Computed values

[r²SCAN ΔSCF on r²SCAN+rVV10 geometries] hydroxylated monoclinic HfO2(-111) surface (2.3 terminal OH/nm², 2.3 bridging OH/nm²), surface Hf atom (bonded to 6 O, and to Se of the adsorbate; 1.8 Å below the adsorbate-free surface's top heavy atom) beside intact adsorbed H2Se, surface coverage 0.76 nm⁻² (remark: its lab check passed, but had no case like this; at best metastable, as a reacted form is lower; less sure for a transition metal in a compound): hafnium 4f7/2 core-electron binding energy shift (ΔCEBE) from the same level in the substrate = 0.13 eV, initial-state part of BE(Hf 4f7/2) − BE(substrate Hf 4f7/2) = 0.12 eV, final-state component of the Hf 4f7/2 CLS (referenced to the substrate line) = 0.01 eV